{"compound": "Na₃Bi", "system": "(110) film, thickness ≈ 13 Å", "method": "DFT (PBEsol)", "calculated band gap [eV]": 0.00}